Simulation summary

At the mBJ level, Ga2Al4P5As (space group Cm) (+3% biaxial strain in the (001) plane, other dimensions held) shows an electron effective mass m* of 0.43 m₀.
At the LAK level, YGe2TaO8 (space group I-4m2) (+4.5% uniaxial strain along [001], other dimensions held) shows an electron effective mass m* of 1.83 m₀.
According to WC, ScInPbCl6 (space group P312) (remark: doubtful) has an electron effective mass m* of 2.76 m₀.
According to HSE06, HgAs2 (space group Pna2_1) has an electron effective mass m* of 0.12 m₀.
At the mBEEF level, KAlSiO4 (space group I-4) shows an electron effective mass m* of 0.54 m₀.
At the PBEsol level, CdMg2S2Se (space group R3m) shows an electron effective mass m* of 0.18 m₀.
At the r2SCAN level, SbGa3N4 (space group Cm) shows an electron effective mass m* of 0.63 m₀.
According to LDA, C8H8OS2 (space group P-1) (+1.5% biaxial strain in the (001) plane, other dimensions held) has an electron effective mass m* of 5.30 m₀.
At the GFN1-xTB (tight binding) level, tungsten diselenide (WSe2) (space group P-6m2) (at 2 GPa) shows an electron effective mass m* of 0.60 m₀.
At the MVS level, Rb3TaSeTe3 (space group R3m) shows an electron effective mass m* of 1.03 m₀.
According to PBEsol, ordered In0.25Al0.75P0.75Sb0.25 (space group Pmm2) (-1% uniaxial strain along [001]) (remark: doubtful) has an electron effective mass m* of 0.29 m₀.
According to LDA, MgCu2TiS4 (space group I-4) (remark: doubtful) has an electron effective mass m* of 1.10 m₀.
At the r2SCAN level, BaPbZr2O6 (space group Pmm2) shows an electron effective mass m* of 0.71 m₀.
According to r2SCAN, UBi2O6 (space group P-3m1) (+1% biaxial strain in the (0001) plane) has an electron effective mass m* of 3.63 m₀.
At the PBEsol level, Pb2ZrO2Se2 (space group I4/mmm) (+3% uniaxial strain along [110]) shows an electron effective mass m* of 0.25 m₀.
At the r2SCAN+SOC level, C6H6Se6 (space group P2_1/c) (on the lattice of C6H6S6) (remark: doubtful) shows an electron effective mass m* of 1.24 m₀.
At the r2SCAN level, a two-dimensional structure of Sb2SeS2 shows an electron effective mass m* of 0.22 m₀.
At the WC level, LaLiCdAs2 (space group P3m1) (+1.5% biaxial strain in the (0001) plane) (remark: doubtful) shows an electron effective mass m* of 0.15 m₀.
At the PBEsol level, dolomite CaMgC2O6 (space group R-3) (+1.6% uniaxial strain along [11-20]) (remark: doubtful: two programs disagree under PBEsol) shows an electron effective mass m* of 1.87 m₀.
At the HSE06 level, Li6PO5I (space group F-43m) (+3% biaxial strain in the (001) plane, other dimensions held) shows an electron effective mass m* of 0.50 m₀.
According to rVV10, C10H11NTe (space group P-1) (at 4 GPa) has an electron effective mass m* of 2.35 m₀.
At the r2SCAN+D3(BJ) level, In3GaSe4 (space group P3m1) (-2.4% uniaxial strain along [11-20], other dimensions held) shows an electron effective mass m* of 0.13 m₀.
At the optPBE-vdW level, KCO2H (space group Cmcm) (+2% biaxial strain in the (100) plane, other dimensions held) shows an electron effective mass m* of 2.27 m₀.
According to r2SCAN+rVV10, PtSnSe3 (space group C2/m) (remark: doubtful) has an electron effective mass m* of 0.33 m₀.